First-principles data

| compound | symmetry | system | method | mean linear thermal expansion coefficient from 300 to 800 K by molecular dynamics with a universal interatomic potential [10⁻⁶/K] | difference between the highest and lowest axial thermal expansion coefficients over 300–800 K from molecular dynamics with a universal machine-learning potential [10⁻⁶/K] |
|---|---|---|---|---|---|
| InMg2Li | #59 | temperature: 800 | PET-OMat | 35.1 | 15.5 |